compound, symmetry, method, remark, enthalpy of mixing ΔH_mix from the P4/mcc end members TaSe₄ and NbSe₄ [meV per atom]
TaNbSe₈, No. 89, DFT-PBEsol, doubtful: it includes the strain energy of another functional's geometry, -0.743